Simulation summary

PET-OMAD-S (machine-learned potential) run on CsZnInBr2Cl4 in C2 finished: speed of sound (shear waves, polycrystal) = 1.234 km/s, θD^el = 129.8 K
GGA-PBEsol run on Cd₃ZnSe₃Te in No. 6 finished: speed of sound (shear waves, polycrystal) = 1.719 km/s, θD^el = 189.5 K
rev-vdW-DF2 run on GaBP₂ in No. 160 finished: speed of sound (shear waves, polycrystal) = 4.598 km/s, θD^el = 600.6 K
PET-MAD-S 1.6 (machine-learned potential) run on Ba₃Mg₃SbAs₂H₃ in No. 146 finished: speed of sound (shear waves, polycrystal) = 2.366 km/s, θD^el = 271.4 K
PBEsol+D4 run on Na₂Li₄PSb in No. 25 (remark: doubtful: it relaxed to a cell whose proportions differ from the given one's by over 8%) finished: speed of sound (shear waves, polycrystal) = 2.238 km/s, θD^el = 273.9 K
r²SCAN run on GaAl₂N₃ in No. 36 finished: speed of sound (shear waves, polycrystal) = 5.434 km/s, θD^el = 814.0 K
GGA-PBEsol run on LaHf₂Zn₃In₆ in No. 12 finished: speed of sound (shear waves, polycrystal) = 2.250 km/s, θD^el = 270.8 K
MACE-MPA-0 (machine-learned potential) run on BaCa₈As₂P₄ in No. 1 finished: speed of sound (shear waves, polycrystal) = 2.739 km/s, θD^el = 296.6 K
PET-OMAD-S (machine-learned potential) run on LuTi₂AlGa₃ in No. 42 finished: speed of sound (shear waves, polycrystal) = 2.704 km/s, θD^el = 348.8 K
GGA-PBEsol run on BeZn4Se3Te2 in Imm2 finished: speed of sound (shear waves, polycrystal) = 2.323 km/s, θD^el = 270.0 K
HSE run on Rb₂Sc₂F₄BrCl₃ in No. 107 finished: speed of sound (shear waves, polycrystal) = 2.713 km/s, θD^el = 311.8 K
GGA-PBEsol run on B33 HfPt in No. 63 finished: speed of sound (shear waves, polycrystal) = 1.899 km/s, θD^el = 241.9 K
SevenNet-l3i5 (machine-learned potential) run on Ti3NbB4 in Cm finished: speed of sound (shear waves, polycrystal) = 4.982 km/s, θD^el = 742.4 K
MACE-MPA-0 (machine-learned potential) run on Mg₄Cu₄AsP₃ in No. 107 finished: speed of sound (shear waves, polycrystal) = 2.922 km/s, θD^el = 389.9 K
GGA-PBEsol run on Rb₃InP₂ in No. 72 finished: speed of sound (shear waves, polycrystal) = 1.654 km/s, θD^el = 169.7 K
GGA-PBEsol run on Sn₃PbS₈ in No. 89 finished: speed of sound (shear waves, polycrystal) = 2.120 km/s, θD^el = 252.5 K